We ran HSE06+BSE on ScGaN2 (space group Pmn21) and found that its BSE refractive index at 589 nm is 2.610.